First-principles data

formula	space group	case	functional	substitution energy E_sub [eV]
Sr2AuZn5	P21/m	Li substituting for Au, 1 in 4	PET-MAD-S 1.6 (machine-learned potential)	1.49